Simulation summary

dehydroxylated α-quartz SiO2(0001) with siloxane bridges, etch step (*O)SiF3 + H2O(g) → *OH + SiF3(OH)(g) (H2O breaking the last Si-O back bond; once the site has reacted with 3 HF), supercell cross-section 1.44 nm² | HSE06-D3(BJ)//r2SCAN+rVV10 with a ωB97M-V cluster correction (remark: not checked against measurements) | adsorption energy before reaction (negative if bound): -0.57 eV | reaction energy (from the separated reactants to the separated products): 0.19 eV | reaction energy (from the separated reactants to the adsorbed products, before desorption): -0.45 eV | desorption energy of the gaseous product: 0.65 eV
β-Si3N4, P_Si–Mg_Si center, charge +1, spin 1, about C1 symmetry, nucleus: N with 2 Si at 1.74 Å and 1 Mg at 1.98 Å, with the most spin | hybrid DFT (HSE06) | net p spin on the atom (in its PAW sphere): 0.490 electrons
amorphous GaZnO_x (Ga/Zn = 2/1), O atom (bonded to 1 Ga and 2 Zn; 3.68 Å from the defect) at interstitial H (charge +1; as a hydroxyl; nearest metals Ga at 2.3 Å, Zn at 2.6 Å, Zn at 2.6 Å, Ga at 3.0 Å and Zn at 3.3 Å) | DFT (r2SCAN) (remark: such values missed their lab check; a learned potential made the glass) | quadrupole coupling C_Q of ¹⁷O: 4.54 MHz | field-gradient asymmetry η: 0.35
bare Pt(111), reaction TaCl5 → TaCl4* + Cl* (dissociative adsorption), 1.07 nm² cell | r2SCAN+rVV10 (remark: this method missed its lab check on barriers; its electronic state is in doubt) | activation barrier (from the adsorbed state): 0.21 eV | transition-state energy (relative to the separated reactants): -2.06 eV | reverse barrier: 0.57 eV | overall barrier (largest rise from any state to a later one): 0.21 eV
amorphous Ga-Zn oxide (Ga:Zn = 1:2), Ga atom (bonded to 4 O; 3.87 Å from the defect) at interstitial H (charge -1; as H on metal; nearest metals Zn at 1.6 Å, Zn at 1.8 Å, Ga at 3.2 Å, Ga at 3.4 Å and Zn at 3.5 Å) | DFT (r2SCAN) (remark: such values missed their lab check; a learned potential made the glass; usually not the lowest form at this charge; includes a lasting rearrangement of the glass) | quadrupole coupling C_Q of ⁷¹Ga: 14.4 MHz | field-gradient asymmetry η: 0.53
a Ga dangling bond (backed by three As) near the interface of HfO2 on GaAs(110), 1.0 Å into the GaAs from interface 2, the lower (110) face of GaAs against HfO2, total charge 0, reaction: Ga• + H2 → Ga-H + H | RPBE (remark: one path at one site in one model; not checked against measurements) | reaction energy from separated reactants to separated products: 1.82 eV
a-InGaZnO (In:Ga:Zn = 1:3:2), O atom (of a hydroxyl; neighbours Zn at 2.03 Å (which has 4 O), In at 2.22 Å (5 O), Ga at 2.27 Å (5 O); H at 0.975 Å; 0.98 Å from the defect) at interstitial H (charge +1; as a hydroxyl; nearest metals Zn at 2.2 Å, Zn at 2.4 Å, In at 2.6 Å, Zn at 2.6 Å and Ga at 2.9 Å) | r2SCAN with half a core hole (remark: such values missed their lab check; a learned potential made the glass) | shift of the onset of the O K-edge absorption (relative to the same atom without the defect): 1.50 eV | shift of the centroid of the O K-edge absorption (relative to the same atom without the defect): 0.96 eV
amorphous La2Hf2O7, reaction La-O + H2O → La-OH + H-O of one molecule with one La-O bond, at one 2.42 Å bond picked for a low transition state, with the attacked La bonded to 6 O, and the leaving O to 1 Hf and 2 La at angles of 104° and 131° to the bond | r2SCAN+rVV10 (remark: this method missed its lab check on reaction energies; a learned potential made the glass; other bonds change too; the search is unsure in glasses with a metal; the attacked bond doesn't fully break; the energy may include a settling of the glass) | free energy of reaction (each gas at 1 bar, 25 °C): -0.77 eV | free energy of reaction (each gas at 1 bar, 400 °C): -0.13 eV | free energy of reaction (each gas at 1 bar, 900 °C): 0.67 eV
(001)-(2×1) surface of Ge, clean away from the reaction site, reaction Al(CH3)2* → AlCH3* + CH3* (decomposition of an adsorbed fragment; the group's CH3 moves to a surface Ge atom that is three or more bonds from its site, and its Al atom bonds to a surface Ge atom that is two bonds from its site) at the two atoms of one dimer (Ge-Al(CH3)2 and Ge-CH3), periodic surface cell, 2.56 nm² | RPBE//r2SCAN+rVV10 (remark: not checked against measurements; a state with two lone dangling bonds may have a lower, spin-polarized form) | reaction energy: 0.21 eV
Rh (space group Fm-3m, cubic), compressed along the [110] axis, cell otherwise free to relax | DFT (r2SCAN) (remark: past the first instability in r2SCAN) | true compressive stress (at 12% compressive strain): 86.9 GPa | true compressive stress (at 14% compressive strain): 103.0 GPa | true compressive stress (at 16% compressive strain): 114.4 GPa | true compressive stress (at 17.3% compressive strain): 123.1 GPa | true compressive stress (at 18% compressive strain): 119.0 GPa | true compressive stress (at 18.5% compressive strain): 115.9 GPa
Mn occupying Mo sites at the coincidence-lattice interface of tetragonal MoSi2(110) against N-terminated TiN(111), area per solute 0.71 nm², supercell with 4:9 surface cells, rotation angle 0.1°, in-plane strains in TiN of 0.9% and 0.6% | DFT (r2SCAN) (remark: this method missed its lab check; an idealized interface, with no sites tried inside the TiN; a lower, rearranged form isn't counted; the host has moments that may be an artifact; the fracture surfaces are metastable) | Rice-Wang change in the work of separation per solute atom (negative if embrittling) (solute on the MoSi2 fracture surface): -0.61 eV | change in the work of separation per area (solute on the MoSi2 fracture surface): -0.14 J/m²
a single Zn adatom at an A step (with a square microfacet) of Co(0001) | RPBE (remark: the same calculation in r2SCAN+rVV10 missed its lab check on barriers) | hopping barrier on the upper terrace: 0.038 eV | hopping barrier along the step's foot: 0.204 eV | barrier for descending the step by a hop, from its upper edge: 0.254 eV | Ehrlich-Schwoebel barrier by a hop (descent saddle less terrace saddle): 0.207 eV | barrier for descending the step by exchange, from its upper edge: 0.681 eV | Ehrlich-Schwoebel barrier by exchange (descent saddle less terrace saddle): 0.634 eV